Simulation summary

| formula | symmetry | case | functional | substitution energy [eV] |
|---|---|---|---|---|
| tetragonal Ag2CuPSe4 | I-4 | Ge at the P position, substitution level 1/5 | r²SCAN | -0.49 |